Computed values

Crystal & Symmetry & Theory & Film extinction coefficient at 365 nm & Film RI at 365 nm \\
\hline
Zr2Se3 & C2/m & r²SCAN, with independent particles & 0.87 & 2.56 \\